DFT results

orthorhombic Ru3Co3Ge2Si4 in Amm2, no. 38, neutral missing cobalt atom (v_Co) (site 2 of 3), 36-atom cell, from the pure elements
functional: PBEsol
defect formation enthalpy ΔH_f: 0.65 eV

monoclinic TiMo2S3Se3 in Cm, no. 8, substitutional bismuth on the sulfur site (Bi_S) (next to 1 Mo and 2 Ti), 1 in 9
functional: rVV10
energy of substitution: 2.22 eV

tetragonal Cu2InFeSe4 in I-42m, no. 121, substitutional cadmium on the copper site (Cd_Cu), 1 in 8
functional: PBEsol
energy of substitution: -0.47 eV

YScIn2N4 in P21/m, (010) surface, 8.3 Å film
functional: SOGGA
electron affinity: 3.85 eV

triclinic Cu3As2O8 in P-1, no. 2, substitutional silicon on the arsenic site (Si_As), 1 in 4
functional: r²SCAN+rVV10
remark: not the ground state
net spin magnetic moment per cell: 5 μB
maximum atom-resolved spin moment: 0.721 μB

monoclinic CaNi2In2 in C2/m, no. 12, (010) facet, 6.0 Å film
functional: HSE06
average DOS within approximately ±0.2 eV of the Fermi level: 0.443 states/eV per atom

orthorhombic MnZn2N3 in Cmc21, no. 36, (100) facet, 4.7 Å film
functional: PBEsol
remark: not the ground state
average DOS within approximately ±0.2 eV of the Fermi level: 0.322 states/eV per atom
spin polarisation of the electronic states near the Fermi level: -23.50 %
maximum atom-resolved spin moment: 1.282 μB

monoclinic HgWO4 in C2/c, no. 15
functional: r2SCAN
calculated widest band gap in the vicinity of the Fermi level: 2.711 eV
calculated energy gap between occupied and unoccupied states: 2.711 eV

KInS in Cmcm, As substituting for S, 1 in 12
functional: r²SCAN+D3(BJ)-ATM
remark: doubtful
energy of substitution: 2.17 eV

orthorhombic La2Ir2Ni in Immm, no. 71
functional: r²SCAN+rVV10
average DOS within approximately ±0.2 eV of the Fermi level: 0.454 states/eV per atom

trigonal Ta2Mo2CN in P-3m1, no. 164
functional: HSE03+SOC
calculated energy gap: 0.00 eV

CdCl2-type NiO2, two-dimensional crystal, 1 layer
functional: LAK
effective mass of electrons: 0.93 mₑ

tetragonal ZrTiZnGa in I-4m2, no. 119, (100) facet, 8.3 Å film
functional: r²SCAN+D3(BJ)-ATM
work function φ: 3.97 eV

V2MoCr in P4/mmm, (110) surface, 8.4 Å film
functional: r²SCAN+rVV10
surface energy per unit area: 3.23 J/m2

hexagonal NaAuS in P63/mmc, no. 194, neutral missing sulfur atom (v_S), 24-atom cell, from the pure elements
functional: PBEsol
remark: doubtful: the cell's symmetry or starting geometry may have kept it from a lower structure
defect formation enthalpy ΔH_f: 2.07 eV

orthorhombic Sn2Te3 in Pnma, no. 62, two-dimensional crystal, 2 layers
functional: r²SCAN+rVV10
cleavage energy E_cl: 0.43 J/m2

tetragonal Ca2NbPt3Ge4 in P-4m2, no. 115, neutral hydrogen at an interstitial site (H_i), 30-atom cell
functional: r2SCAN
average DOS within approximately ±0.4 eV of the Fermi level: 0.422 states/eV per atom

PtTeSe2S2 in P1
functional: HSEsol
remark: doubtful
calculated energy gap: 0.39 eV

orthorhombic CaSn2O3 in Pnma, no. 62, two-dimensional crystal, 1 layer
functional: SevenNet-0+D3(BJ) (machine-learned potential)
cleavage energy E_cl: 0.30 J/m2

tetragonal IrCu2Al9 in P4/mmm, no. 123, neutral missing aluminum atom (v_Al) (site 1 of 4), 48-atom cell, from the pure elements
functional: r2SCAN
defect formation enthalpy ΔH_f: 0.44 eV

Hf2C in R-3m, (11-20) surface, 4.9 Å film
functional: r2SCAN
mean distance to the closest neighbouring atom: 2.165 Å
film thickness (nucleus to nucleus): 3.208 Å
shortest interatomic distance d_min: 2.141 Å

triclinic La13Zn2 in P-1, no. 2, neutral missing zinc atom (v_Zn), 30-atom cell
functional: PBEsol
average DOS within approximately ±0.4 eV of the Fermi level: 1.429 states/eV per atom

CaLa4Te5 in I4/mmm, (100) surface, 9.0 Å film
functional: r2SCAN
surface energy per unit area: 0.75 J/m2

rhombohedral Ti2Te2P in R-3m, no. 166, two-dimensional crystal, 1 layer
functional: r²SCAN+D3(BJ)
mean distance to the closest neighbouring atom: 2.593 Å
distance between the outermost atomic planes: 6.284 Å
a-axis lattice constant: 3.621 Å

tetragonal Cs2CuAuCl2Br4 in I4/mmm, no. 139, (100) facet, 14.9 Å film
functional: SCAN+rVV10
remark: doubtful: it includes the strain energy of another functional's geometry
surface energy per unit area: 0.21 J/m2

RbSeS2 in P1
functional: HSE06
calculated energy gap: 2.05 eV

CoAuCuSn3 in P-3m1, (10-10) surface, 7.0 Å film
functional: r²SCAN+rVV10
work function φ: 4.37 eV

tetragonal Zn2TiO4, substitutional molybdenum on the titanium site (Mo_Ti), 1 in 4
functional: HSE06
remark: doubtful
calculated widest band gap in the vicinity of the Fermi level: 1.914 eV
measured: undoped Zn2TiO4 (cubic inverse spinel, Fd-3m): optical gap 3.44 eV (direct Tauc plot, phase assigned within multiphase powder, diffuse reflectance Tauc plot)

tetragonal Sr4Nb3O10 in I4/mmm, no. 139, substitutional yttrium on the strontium site (Y_Sr) (9-fold site), 1 in 8
functional: r2SCAN
remark: doubtful: the cell, or its vacuum, may be too small for this result
average nearest-neighbor distance at the 9-coordinate dopant site: 2.652 Å

InGa4As2Sb3 in I-4m2, (100) surface, 6.4 Å film
functional: HISS
calculated energy gap: 0.48 eV

monoclinic InGaSe3 in Cc, no. 9, (010) facet, 17.9 Å film
functional: PBEsol
ionization potential (IP): 5.77 eV

BeP2 in C2/c
functional: HSE06
ΔH_f: -0.41 eV atom⁻¹